Simulation summary

At the DFT-HSE06 level, TaTiSi2 (Pmn21) (on the lattice of ZrTiSi2) shows a calculated E_g of 0.0 eV.
At the DFT-r2SCAN level, Sc3ZrCu2 (P4/mmm) shows an a of 3.225 Å, a cell length c of 11.08 Å, a theoretical density of 5.087 g/cc, an average nearest-neighbor distance ⟨d_NN⟩ of 2.872 Å, a shortest Cu–neighbor distance in the first coordination shell of 2.799 Å and a maximum distance from Cu to its first-shell neighbors of 2.806 Å.